Simulation summary

Compound & System & Functional & Remark & Lower estimate of log10 of the relative uptake rate, Cu(111) vs. SiO2, at T = 150 °C & Lower estimate of log10 of the relative uptake rate, Cu(111) vs. SiO2, at T = 250 °C & Upper end of the range of log10(rate on Cu(111) / rate on SiO2) for uptake at 150 °C & Upper end of the range of log10(rate on Cu(111) / rate on SiO2) for uptake at 250 °C \\
\hline
Cu(111) (clean) vs. a-SiO2 (4.1 OH nm⁻²) & initial uptake of methoxo(methyl)bis(methylcyclopentadienyl)hafnium after the inhibitor butanethiol (100 Pa; a full layer wherever it stays), precursor at 10 Pa & transition-state theory on rev-vdW-DF2//r2SCAN+rVV10 (no better than guessing on published processes) & this method missed its lab check on sticking probabilities; first steps on ideal surfaces, not a film's selectivity; one patch of a glass that a learned potential made; the limits are for a further step that takes 1 s or no time; the reference surface relaxed to a lower form; the slab has a lower form; this approach missed its lab check on selectivity; uptake on Cu(111) is rough & -44.2 & -38.5 & -28.6 & -23.6 \\